{"compound": "MgLaIr2Ge2", "space_group": "P-3m1, trigonal", "system": "substitutional Zr on the La site (Zr_La), 1 in every 6 substituted", "method": "DFT (r2SCAN)", "remark": "doubtful", "substitutional energy [eV]": 3.18}
{"compound": "Ca3LaAl8", "space_group": "R3m", "system": "neutral Al vacancy (site 2 of 4), 48-atom cell", "method": "vdW-DF-cx", "density of electronic states g(E) within roughly 0.4 eV on either side of the Fermi level [states/eV per atom]": 0.535}
{"compound": "In3AlN2P2", "space_group": "Pmm2, orthorhombic", "method": "DFT (PBEsol)", "density of electronic states g(E) within roughly 0.4 eV on either side of the Fermi level [states/eV per atom]": 0.097}
{"compound": "LaOsGe3", "space_group": "I4mm", "system": "(100) surface, 4.4 Å film", "method": "hybrid DFT (HSE06)", "remark": "doubtful: it includes the strain energy of another functional's geometry", "surface energy γ [J/m^2]": 1.30}